DFT results

Cr2 N3 V1 in #187 by LDA => D(E) averaged from about 0.2 eV below to about 0.2 eV above EF 0.619 states/eV per atom